Calculated properties

* a-HfO2 (6.7 OH/nm²), reaction Hf(NMe2)4 → HfC8H24N4(H)* (in which the surface's O-H bond parts, with what it took from the surface in brackets; Hf(NMe2)4 = tetrakis(dimethylamido)hafnium) at a full inhibitor layer of hexanethiol (bound by HexSH + OH* → C6H13S* + H2O; 4.2 per nm²), 1.19 nm² cell, gas at 10 Pa: transition-state theory on ωB97M-V//r2SCAN+rVV10 (remark: not checked against measurements; one patch of a glass that a learned potential made; other bonds change too; with estimated vibrations) log10 of the backward rate constant (s⁻¹) at 250 °C -0.6
* pristine TiN(100), reaction RuO4 → RuO3* + O* at a full inhibitor layer of trimethoxy(propyl)silane (bound by Si(nPr)(OMe)3 → SiC5H13O2* + CH3O*; 1.7 per nm²), 1.78 nm² cell, gas at 10 Pa: transition-state theory on r2SCAN+rVV10 (remark: not checked against measurements; an unconfirmed saddle; other bonds change too; with estimated vibrations) log10 of the backward rate constant (s⁻¹) at 250 °C 9.1, log10 of the reaction probability per surface collision at 250 °C 0.0